Relaxed structures from a DFT study of these cases:
- C on O's site with added H near the interface of amorphous HfO2 on amorphous InGaZnO4
- C on O's site near the interface of amorphous HfO2 on amorphous InGaZnO4

They can include metastable forms and reference structures, such as a clean host or a free molecule. Learned potentials proposed many of the starting structures, and made any amorphous part.

A periodic cell (CGa20Hf40In20O159Zn20, charge +4), relaxed in r2SCAN:
260
Lattice="11 0 0 0 11 0 0 0 26.3517" pbc="T T T"
O 10.429 4.533 0.05
O 0.011 1.733 0.158
In 1.851 9.191 0.171
O 5.286 10.994 0.34
O 3.893 5.244 0.63
Zn 5.252 1.968 0.944
Ga 2.044 4.696 0.944
O 3.474 7.993 0.946
In 9.169 2.453 0.984
O 0.428 7.689 1.004
O 8.956 7.207 1.539
Zn 7.054 7.524 1.491
O 7.586 9.743 1.556
In 1.737 1.215 1.675
In 4.93 9.48 1.745
O 0.77 10.262 1.739
O 7.017 5.383 1.82
In 9.684 10.028 1.844
O 6.865 2.481 2.017
Zn 7.229 0.594 2.14
O 3.758 1.983 2.165
O 1.405 3.281 2.165
O 1.909 5.783 2.515
In 3.933 6.385 2.454
O 3.222 10.408 2.473
O 9.242 1.037 2.659
O 9.353 3.87 2.671
Ga 8.697 5.636 2.683
Ga 0.716 7.147 2.743
O 5.58 7.731 2.784
Zn 6.143 3.962 2.979
O 5.898 10.797 3.4
Zn 3.073 3.212 3.521
O 4.495 4.638 3.625
O 10.354 6.197 3.628
Ga 1.807 9.939 3.559
Zn 4.191 0.68 3.674
In 0.292 4.164 3.745
O 9.783 9.533 3.856
O 1.228 0.73 3.978
Zn 8.481 2.584 4.047
O 1.301 8.263 4.032
O 7.841 6.127 4.421
In 10.253 0.445 4.679
O 3.717 6.976 4.654
In 9.231 7.796 4.787
O 6.882 3.392 4.883
O 1.957 4.042 4.949
In 5.826 7.457 4.852
Ga 6.945 10.478 4.87
O 10.278 2.8 5.099
O 3.787 1.884 5.166
O 7.368 8.76 5.185
O 2.915 9.984 5.167
O 8.233 0.804 5.268
In 3.654 5.051 5.611
Ga 7.301 4.932 5.808
Ga 2.936 8.243 5.762
Zn 5.472 2.225 5.965
In 2.152 0.783 6.107
O 5.713 5.793 6.208
O 5.955 0.193 6.261
O 0.185 10.696 6.453
O 4.753 8.467 6.624
O 9.878 7.632 6.706
Ga 10.679 3.182 6.891
Zn 0.404 8.798 6.999
Ga 7.75 1.053 7.132
O 1.892 7.536 7.089
O 8.331 4.937 7.333
Ga 4.873 10.16 7.377
O 0.071 4.883 7.469
O 1.02 2.005 7.553
O 6.482 2.366 7.603
O 3.354 4.677 7.6
O 9.252 2.239 7.714
Ga 9.704 6.145 7.729
O 3.186 10.832 7.748
Zn 5.518 7.044 7.773
Zn 1.766 5.737 8.05
O 8.53 10.629 7.998
In 10.452 0.464 8.413
O 7.223 7.283 8.67
In 7.793 3.515 8.908
O 0.62 9.559 8.887
O 5.796 10.442 8.925
Zn 1.977 2.343 9.183
In 7.573 9.229 9.21
Ga 4.194 4.583 9.32
O 4.535 6.496 9.318
Ga 2.415 10.072 9.273
Zn 5.463 1.405 9.405
O 10.265 6.736 9.424
O 3.909 2.719 9.518
O 6.097 4.498 10.039
O 3.642 8.941 10.007
O 2.385 5.468 10.101
O 7.172 1.95 10.192
Ga 10.887 8.421 10.188
O 2.096 0.53 10.282
O 10.098 0.951 10.383
O 8.981 4.01 10.592
In 6.342 6.633 10.566
Ga 3.158 7.186 10.599
O 9.233 9.1 10.62
Ga 9.61 5.726 10.839
O 1.306 2.818 10.947
O 1.397 7.922 11.132
O 6.483 8.807 11.058
Ga 4.918 9.855 11.123
O 5.014 0.683 11.245
In 8.302 0.655 11.319
Zn 0.615 0.583 11.578
In 3.355 1.866 11.564
Ga 1.683 4.464 11.638
Zn 6.777 3.362 11.675
O 8.155 6.462 11.664
O 4.549 6.766 11.935
O 10.965 5.21 11.954
O 3.475 3.949 12.11
In 9.841 3.225 12.445
In 8.53 8.459 12.567
O 0.222 9.906 12.555
O 7.89 2.163 12.85
O 4.224 9.422 12.786
Ga 4.471 5.212 12.895
Ga 1.009 8.287 13.006
O 8.04 10.52 13.003
O 10.714 1.521 13.187
O 6.196 4.522 13.187
O 2.584 0.993 13.293
O 10.341 7.453 13.4
O 1.969 6.622 13.469
Zn 5.466 8.201 13.471
O 1.122 3.878 13.612
Zn 7.752 5.811 13.778
O 7.183 7.635 13.889
Zn 10.19 10.686 13.928
O 9.331 4.57 14.027
Zn 3.212 10.294 14.11
Hf 0.173 5.681 14.16
Hf 1.362 2.078 14.447
Hf 7.369 0.931 14.588
O 4.224 5.431 14.734
O 1.817 8.792 14.742
O 5.601 2.196 15.026
Hf 2.959 7.04 15.266
O 4.672 8.129 15.316
Hf 5.668 4.174 15.367
O 8.896 10.828 15.386
O 0.598 0.257 15.514
O 8.369 2.314 15.72
O 6.039 10.759 15.689
O 2.816 2.542 15.833
O 7.303 5.197 15.8
O 1.613 5.58 15.873
O 0.031 2.735 15.953
O 10.163 5.952 15.969
O 3.277 10.665 16.023
Hf 9.166 4.198 16.232
Hf 4.45 1.187 16.453
Hf 9.933 1.087 16.568
Hf 5.831 8.96 16.712
Hf 1.276 9.675 16.668
O 7.497 7.942 16.923
O 2.393 7.779 17.142
O 10.793 8.19 17.143
O 5.326 4.199 17.312
Hf 1.712 3.276 17.466
Hf 0.582 6.342 17.476
O 10.848 4.269 17.698
O 10.427 10.533 17.835
O 5.077 7.29 17.905
O 5.797 1.369 17.981
O 8.292 4.517 18.042
Hf 6.747 6.014 18.072
Hf 9.015 8.671 18.108
O 3.412 2.163 18.226
O 9.3 1.931 18.324
O 2.223 10.174 18.325
O 5.075 9.809 18.476
O 7.931 10.323 18.546
O 2.082 5.031 18.602
O 0.976 1.925 18.698
Hf 3.533 8.382 18.933
Hf 5.169 3.095 19.044
O 8.075 7.093 19.191
Hf 9.786 3.744 19.354
O 10.554 6.002 19.392
Hf 6.283 0.163 19.645
Hf 9.646 0.376 19.626
Hf 2.465 0.752 19.631
O 5.88 5.101 19.714
O 1.662 7.633 19.666
O 9.978 8.703 19.96
O 6.786 2.388 20.101
O 4.476 1.133 20.343
Hf 1.346 5.659 20.398
O 0.478 0.038 20.581
O 2.941 9.782 20.56
O 4.077 3.691 20.69
O 8.645 4.751 20.683
O 4.298 7.476 20.673
O 9.68 2.112 20.8
O 8.087 0.044 20.909
O 0.396 3.955 20.882
Hf 9.203 6.758 20.916
Hf 0.801 9.009 20.96
O 2.172 1.845 21.439
Hf 4.622 5.514 21.431
O 5.906 9.886 21.366
Hf 7.321 3.564 21.624
O 0.167 6.947 21.813
Hf 0.3 2.212 21.944
O 7.74 7.842 21.886
O 2.564 5.898 21.985
Hf 4.154 9.101 22.107
Hf 4.08 2.142 22.21
O 6.415 5.266 22.352
O 10.053 9.436 22.444
Hf 7.675 9.81 22.412
O 2.092 8.628 22.62
O 6.098 2.246 22.779
O 3.968 10.986 22.861
O 8.982 5.839 22.959
O 4.14 4.15 23.082
O 8.504 3.057 23.196
Hf 1.526 6.949 23.434
O 5.208 7.738 23.433
O 0.52 0.739 23.57
Hf 7.192 6.787 23.639
O 0.205 3.326 23.755
O 8.588 0.202 23.876
Hf 10.357 10.233 24.129
O 3.331 1.984 24.204
Hf 9.517 4.465 24.294
O 7.834 8.664 24.289
O 6.174 10.975 24.329
Hf 7.284 1.866 24.46
O 2.952 6.236 24.657
O 0.456 8.511 24.835
Hf 4.124 0.129 24.853
Hf 1.318 1.995 25.026
Hf 4.141 4.135 25.027
O 0.233 5.926 24.994
O 3.523 9.197 24.992
O 5.752 5.709 25.068
O 8.456 6.172 25.34
Hf 4.429 7.364 25.422
O 5.598 2.787 25.545
O 8.257 3.455 25.637
Hf 7.281 10.02 25.805
O 2.373 3.487 25.885
O 2.288 0.359 26.009
C 0.448 5.219 26.135
Hf 9.87 7.53 26.062
O 9.447 9.532 26.071
O 7.894 0.949 26.3
Zn 7.046 4.893 26.313
O 6.063 8.328 26.347

A periodic cell (CGa20Hf40In20O159Zn20, charge +4), relaxed in r2SCAN:
260
Lattice="11 0 0 0 11 0 0 0 26.3517" pbc="T T T"
O 7.847 1.054 0.081
O 6.035 8.378 0.101
O 10.729 4.658 0.229
In 1.809 9.214 0.184
O 5.156 0.072 0.431
O 3.442 8.076 0.63
O 3.976 5.063 0.853
C 9.975 5.191 0.892
O 0.014 7.47 0.919
Zn 5.173 2.014 0.973
In 9.507 2.153 0.982
Ga 2.445 3.976 1.227
O 7.529 9.771 1.544
Zn 6.942 7.435 1.576
In 4.844 9.449 1.713
O 0.613 10.114 1.653
In 1.759 0.945 1.782
O 0.632 2.705 1.808
O 7.031 5.357 1.77
O 3.356 2.412 1.883
In 9.568 9.548 1.907
Zn 7.169 0.573 2.11
O 1.665 5.225 2.35
O 6.479 2.322 2.393
In 3.563 6.428 2.488
Ga 0.559 6.727 2.515
O 8.683 7.473 2.461
O 3.081 10.381 2.51
O 9.208 0.771 2.667
O 9.17 3.652 2.699
Ga 8.635 5.508 2.775
O 5.312 7.623 2.779
Zn 6.01 4.09 2.929
O 1.862 7.842 3.039
O 5.752 10.577 3.439
Ga 1.49 9.612 3.482
In 0.237 3.802 3.65
O 4.367 4.598 3.708
O 10.391 5.902 3.684
Zn 3.31 2.874 3.784
Zn 8.189 2.429 3.942
O 10.431 9.283 3.92
O 1.2 0.566 3.982
Zn 4.008 10.934 4.158
O 7.744 5.906 4.497
In 10.192 0.394 4.615
In 9.179 7.655 4.624
O 3.61 6.859 4.822
In 5.79 7.247 4.787
O 1.928 3.729 4.874
Ga 6.861 10.332 4.871
O 6.746 3.255 4.994
O 10.206 2.626 5.108
O 7.342 8.616 5.067
O 2.614 9.68 5.112
O 8.155 0.655 5.234
O 3.753 1.564 5.199
In 3.511 4.941 5.664
Ga 7.211 4.775 5.894
Zn 5.45 2.077 5.967
Ga 3.016 8.123 6.025
In 1.97 0.644 6.114
O 5.888 0.061 6.263
O 5.639 5.689 6.261
O 0.056 10.65 6.458
O 9.83 7.528 6.575
O 4.785 8.424 6.667
Ga 10.632 3.103 6.866
Zn 0.273 8.747 6.995
Ga 7.742 0.983 7.113
O 1.787 7.489 7.197
O 0.016 4.807 7.435
O 8.273 4.87 7.386
Ga 4.86 10.097 7.476
O 0.97 1.934 7.566
O 6.442 2.237 7.644
O 3.218 4.59 7.64
O 9.201 2.174 7.703
Ga 9.657 6.092 7.674
O 3.105 10.659 7.666
Zn 5.584 6.952 7.774
O 8.497 10.563 8.001
Zn 1.657 5.686 8.156
In 10.404 0.426 8.441
O 7.25 7.246 8.691
In 7.78 3.455 8.932
O 0.564 9.537 8.866
O 5.784 10.421 8.987
Zn 1.98 2.32 9.152
Ga 4.166 4.557 9.332
O 4.524 6.454 9.29
In 7.571 9.191 9.252
Ga 2.36 10.012 9.275
Zn 5.472 1.4 9.413
O 10.279 6.704 9.359
O 3.905 2.688 9.498
O 6.085 4.467 10.033
O 3.651 8.918 9.961
O 2.36 5.464 10.109
O 2.097 0.504 10.242
O 7.162 1.936 10.24
Ga 10.874 8.379 10.168
O 10.075 0.958 10.394
O 9.011 3.991 10.563
In 6.34 6.595 10.581
Ga 3.161 7.176 10.585
O 9.241 9.076 10.627
Ga 9.62 5.711 10.8
O 1.332 2.793 10.929
O 1.41 7.962 11.093
O 6.471 8.782 11.066
Ga 4.91 9.847 11.101
O 5.015 0.674 11.249
In 8.3 0.647 11.356
In 3.361 1.858 11.544
Zn 0.624 0.634 11.565
Ga 1.691 4.438 11.644
O 8.179 6.456 11.641
Zn 6.73 3.34 11.696
O 10.981 5.221 11.921
O 4.548 6.766 11.902
O 3.518 3.957 12.044
In 9.823 3.243 12.437
O 0.245 9.962 12.547
In 8.568 8.466 12.586
O 4.2 9.415 12.76
O 7.898 2.18 12.863
Ga 4.459 5.229 12.89
Ga 1.05 8.354 12.984
O 8.049 10.521 13.031
O 10.753 1.579 13.188
O 6.191 4.545 13.158
O 2.619 1.025 13.294
O 2.008 6.701 13.435
O 10.385 7.495 13.352
Zn 5.491 8.241 13.453
O 1.208 3.935 13.577
Zn 7.763 5.814 13.729
O 7.194 7.639 13.859
Zn 10.251 10.733 13.949
O 9.378 4.607 13.994
Hf 0.219 5.734 14.114
Zn 3.265 10.337 14.121
Hf 1.415 2.135 14.443
Hf 7.409 0.985 14.612
O 4.242 5.501 14.715
O 1.841 8.867 14.73
O 5.644 2.269 15.049
Hf 2.99 7.134 15.248
O 4.708 8.211 15.299
Hf 5.685 4.248 15.373
O 8.95 10.892 15.394
O 0.65 0.327 15.506
O 8.421 2.378 15.711
O 7.344 5.244 15.719
O 6.072 10.841 15.698
O 2.866 2.609 15.829
O 1.645 5.661 15.821
O 0.089 2.808 15.93
O 10.192 6.037 15.902
O 3.331 10.728 16.031
Hf 9.194 4.278 16.191
Hf 4.504 1.262 16.48
Hf 9.988 1.17 16.56
Hf 5.852 9.046 16.72
Hf 1.326 9.761 16.686
O 7.537 8.069 16.915
O 2.412 7.87 17.124
O 10.812 8.291 17.123
O 5.383 4.313 17.316
Hf 0.594 6.435 17.404
Hf 1.76 3.37 17.451
O 10.889 4.365 17.643
O 10.488 10.636 17.843
O 5.102 7.412 17.885
O 5.849 1.473 17.996
O 8.326 4.634 17.985
Hf 6.777 6.13 18.079
Hf 9.056 8.79 18.116
O 3.468 2.284 18.237
O 9.35 2.032 18.3
O 2.27 10.293 18.339
O 2.126 5.149 18.536
O 5.124 9.925 18.492
O 7.984 10.443 18.556
O 1.028 2.044 18.709
Hf 3.575 8.51 18.947
Hf 5.232 3.217 19.066
O 8.13 7.214 19.173
Hf 9.829 3.844 19.299
O 10.607 6.135 19.312
Hf 9.681 0.485 19.626
Hf 2.543 0.876 19.65
Hf 6.33 0.264 19.685
O 5.897 5.3 19.683
O 1.703 7.789 19.671
O 9.997 8.881 20.006
O 6.849 2.485 20.104
O 4.557 1.266 20.347
Hf 1.405 5.785 20.319
O 0.505 0.197 20.623
O 8.668 4.844 20.59
O 4.306 7.624 20.637
O 2.983 9.932 20.604
O 4.207 3.83 20.727
O 9.679 2.259 20.784
O 0.429 4.087 20.798
O 8.132 0.181 20.917
Hf 9.278 6.806 20.862
Hf 0.854 9.125 20.997
O 2.28 2.038 21.393
O 5.993 9.958 21.441
Hf 4.733 5.71 21.469
Hf 7.506 3.553 21.65
O 0.214 7.062 21.733
Hf 0.387 2.306 21.847
O 2.612 5.906 21.929
O 7.862 7.875 21.873
Hf 4.185 2.313 22.22
Hf 4.194 9.248 22.167
O 6.525 5.227 22.313
Hf 7.88 9.84 22.391
O 2.123 8.668 22.596
O 10.034 9.584 22.659
O 4.014 0.232 22.806
O 6.193 2.396 22.848
O 8.971 5.81 22.868
O 4.205 4.295 23.129
O 5.154 7.413 23.108
O 8.648 3.08 23.249
O 0.708 0.849 23.401
Hf 1.627 6.915 23.354
Hf 7.213 6.767 23.533
O 0.327 3.405 23.662
O 8.533 0.27 23.964
Hf 9.691 4.585 24.22
O 7.37 8.772 24.189
O 3.427 2.165 24.304
Hf 10.413 10.595 24.314
O 6.149 0.31 24.524
O 0.084 6.189 24.479
O 3.962 9.281 24.478
Hf 7.364 2.014 24.557
O 3.033 6.291 24.726
Hf 4.16 0.252 24.813
Hf 1.363 2.063 24.925
O 0.619 8.841 24.856
Hf 4.081 4.3 25.054
O 5.812 5.814 25.089
Hf 4.573 7.494 25.204
O 8.526 6.31 25.298
Hf 10.085 7.582 25.564
O 5.716 3.079 25.706
O 8.543 3.543 25.721
O 10.745 1.274 25.832
O 2.157 3.723 25.803
Hf 7.238 10.083 25.807
O 9.324 9.481 25.944
O 2.322 0.347 25.995
Zn 6.981 4.71 26.285

A periodic cell (CGa20Hf40In20O159Zn20, charge +4), relaxed in r2SCAN:
260
Lattice="11 0 0 0 11 0 0 0 26.3517" pbc="T T T"
O 7.88 0.971 0.033
O 6.083 8.343 0.22
O 5.265 0.017 0.404
O 4.461 5.673 0.407
O 3.449 8.223 0.726
Ga 1.25 4.168 0.828
O 0.177 7.157 0.755
In 9.495 2.362 0.856
Zn 5.266 1.974 1.033
C 10.537 6.318 1.179
O 7.675 9.754 1.648
O 0.829 9.931 1.643
O 0.757 2.579 1.767
Zn 7.065 7.57 1.768
In 9.735 9.521 1.816
In 1.915 0.834 1.853
O 7.266 5.518 1.882
In 4.803 9.575 1.852
Zn 7.344 0.652 2.05
In 3.62 6.539 2.101
O 3.681 2.029 2.249
O 6.706 2.531 2.244
O 1.952 5.143 2.15
O 8.908 7.53 2.494
O 9.258 1.01 2.739
O 9.386 3.757 2.682
Zn 6.13 4.238 2.905
Ga 8.953 5.585 2.857
O 5.28 7.747 2.886
O 3.105 10.375 2.945
Zn 3.109 3.649 3.013
O 1.929 7.535 3.052
O 5.846 10.926 3.232
Ga 1.556 9.276 3.475
O 4.472 4.962 3.571
In 0.178 3.079 3.726
Zn 8.17 2.521 3.829
Zn 4.199 0.878 3.861
O 10.491 9.387 3.878
Ga 1.334 6.001 3.98
O 1.078 1.047 4.112
O 10.496 5.992 4.055
O 1.768 4.141 4.485
O 7.809 6.001 4.54
In 10.099 0.331 4.698
In 9.275 7.751 4.661
In 5.88 7.22 4.771
Ga 6.715 10.405 4.77
O 6.76 3.321 4.941
O 7.332 8.72 4.975
O 8.043 0.596 5.343
O 3.664 2.19 5.338
O 9.962 2.613 5.306
O 2.69 6.379 5.284
O 1.966 9.387 5.328
In 3.605 4.508 5.684
O 5.315 0.062 5.788
Ga 7.263 4.814 5.873
Zn 5.472 2.109 5.995
In 1.939 0.66 6.064
O 5.585 5.659 6.177
Ga 2.78 7.952 6.187
O 4.638 8.3 6.45
O 9.847 7.653 6.648
O 10.956 10.798 6.551
Ga 10.588 3.171 6.973
Zn 0.309 8.889 7.013
Ga 7.916 1.033 7.177
Ga 4.737 10.05 7.21
O 8.274 4.902 7.401
O 0.028 4.88 7.45
O 0.989 2.022 7.562
O 6.498 2.152 7.602
O 3.02 10.618 7.591
O 3.197 4.487 7.69
Ga 9.665 6.158 7.673
Zn 5.472 6.931 7.712
O 1.798 7.631 7.698
O 9.225 2.251 7.883
O 8.574 10.642 8.148
Zn 1.707 5.705 8.152
In 10.475 0.522 8.588
O 7.153 7.266 8.604
O 5.824 10.402 8.59
O 0.496 9.627 8.931
In 7.72 3.48 8.954
Zn 2.053 2.337 9.117
In 7.524 9.198 9.174
Ga 2.337 9.961 9.233
Zn 5.486 1.262 9.326
O 4.48 6.429 9.251
Ga 4.157 4.511 9.36
O 10.187 6.72 9.401
O 3.971 2.621 9.503
O 6.066 4.481 10.017
O 3.64 8.899 9.953
O 2.374 5.409 10.148
O 2.098 0.472 10.202
O 7.109 1.914 10.243
Ga 10.826 8.387 10.153
O 10.064 1.073 10.534
In 6.316 6.619 10.523
Ga 3.119 7.148 10.538
O 8.897 4 10.633
O 9.191 9.113 10.627
Ga 9.588 5.699 10.836
O 1.385 2.748 10.923
O 6.431 8.807 10.989
O 5.008 0.549 11.145
O 1.376 7.944 11.068
Ga 4.828 9.75 11.166
In 8.245 0.594 11.345
In 3.404 1.802 11.505
Zn 0.667 0.624 11.59
O 8.138 6.481 11.63
Zn 6.774 3.343 11.693
Ga 1.714 4.387 11.661
O 10.963 5.14 11.913
O 4.545 6.753 11.863
O 3.569 3.902 12.036
In 9.817 3.177 12.412
In 8.567 8.464 12.58
O 0.252 9.952 12.562
Ga 4.487 5.211 12.846
O 4.165 9.343 12.819
O 7.902 2.143 12.873
Ga 1.042 8.329 12.962
O 6.225 4.546 13.148
O 8.058 10.504 13.063
O 10.789 1.576 13.24
O 2.652 1.001 13.278
O 10.376 7.456 13.318
O 1.99 6.687 13.421
Zn 5.492 8.191 13.486
O 1.264 3.933 13.571
Zn 7.784 5.806 13.714
O 7.207 7.63 13.87
O 9.377 4.57 13.998
Zn 10.277 10.733 13.973
Hf 0.214 5.699 14.098
Zn 3.24 10.319 14.152
Hf 1.452 2.129 14.431
Hf 7.458 0.98 14.63
O 4.252 5.494 14.673
O 1.834 8.849 14.731
O 5.689 2.262 15.024
Hf 2.983 7.105 15.226
Hf 5.694 4.242 15.343
O 4.707 8.182 15.315
O 9.006 10.908 15.432
O 0.694 0.325 15.547
O 6.099 10.831 15.679
O 8.466 2.377 15.753
O 2.906 2.613 15.81
O 7.342 5.255 15.753
O 1.644 5.634 15.81
O 0.142 2.82 15.927
O 10.2 6.027 15.897
O 3.37 10.713 16.058
Hf 9.196 4.279 16.203
Hf 4.53 1.272 16.453
Hf 10.049 1.186 16.614
Hf 5.854 9.056 16.698
Hf 1.335 9.727 16.687
O 7.553 8.104 16.903
O 2.428 7.837 17.101
O 10.82 8.28 17.136
O 5.356 4.242 17.268
Hf 1.767 3.354 17.424
Hf 0.601 6.416 17.402
O 10.872 4.346 17.664
O 5.124 7.393 17.873
O 10.463 10.616 17.887
O 5.862 1.44 17.976
O 8.315 4.635 18.022
Hf 6.803 6.134 18.05
Hf 9.063 8.803 18.114
O 3.488 2.268 18.212
O 9.387 2.042 18.36
O 2.254 10.22 18.359
O 2.116 5.143 18.516
O 5.135 9.899 18.489
O 1.063 1.932 18.586
O 7.987 10.446 18.599
Hf 3.63 8.455 18.933
Hf 5.257 3.179 19.031
O 8.131 7.219 19.157
Hf 9.792 3.899 19.339
O 10.579 6.138 19.32
Hf 2.569 0.866 19.592
O 5.871 5.251 19.604
O 1.745 7.738 19.604
Hf 6.32 0.234 19.693
Hf 9.642 0.477 19.673
O 10.013 8.879 20.042
O 6.88 2.455 20.084
O 4.564 1.254 20.321
Hf 1.361 5.741 20.299
O 4.321 7.574 20.648
O 2.995 9.91 20.584
O 0.447 0.173 20.667
O 4.16 3.785 20.664
O 0.479 3.989 20.678
O 8.746 4.92 20.758
O 9.588 2.293 20.876
Hf 9.244 6.971 20.913
Hf 0.963 9.077 20.885
O 8.129 0.105 20.994
O 2.284 1.973 21.33
Hf 4.693 5.607 21.361
O 5.898 10.011 21.415
Hf 7.573 3.495 21.648
O 0.253 7.106 21.68
Hf 0.395 2.266 21.837
O 7.665 8.015 21.771
O 2.608 5.846 21.882
Hf 4.154 2.3 22.206
O 6.529 5.221 22.17
Hf 4.144 9.266 22.202
Hf 7.652 9.948 22.535
O 2.13 8.674 22.568
O 4.051 0.205 22.85
O 6.221 2.331 22.813
O 9.018 6.288 23.047
O 9.744 9.266 23.048
O 4.271 4.272 23.112
O 5.127 7.623 23.233
Hf 1.69 6.888 23.33
O 0.707 0.876 23.442
O 8.596 3.309 23.375
Hf 7.031 6.777 23.368
O 0.381 3.442 23.528
O 8.639 0.486 23.812
O 3.248 2.144 24.145
O 7.602 8.571 24.34
O 0.133 6.247 24.414
Hf 10.388 10.741 24.415
O 6.282 10.992 24.368
Hf 9.742 4.639 24.478
Hf 7.352 2.019 24.57
Hf 9.739 7.804 24.561
O 3.068 6.3 24.658
O 3.8 9.347 24.744
Hf 4.245 0.364 24.841
O 0.574 8.897 24.801
Hf 1.294 2.242 24.935
O 5.995 5.778 24.897
Hf 4.226 4.299 25.078
Hf 4.601 7.409 25.388
O 8.764 6.23 25.529
O 5.493 2.681 25.553
O 8.299 3.533 25.8
O 10.762 1.166 25.875
Hf 7.256 9.963 25.92
O 2.511 3.625 25.997
O 10.86 3.87 26.046
O 9.357 9.446 25.959
O 2.434 0.495 26.082
In 1.986 9.376 26.181
Zn 7.255 5.161 26.334
